Simulation summary

[ωB97X-D3(BJ)] gaseous Pt(N(CH3)2)F5 (remark: spin-contaminated; a species has a lower, rearranged form): dipole moment μ = 9.55 D
[ωB97X-D3(BJ)] gaseous Hf(CH3N(CH3)NH)(N(CH3)2)3: dipole moment μ = 2.32 D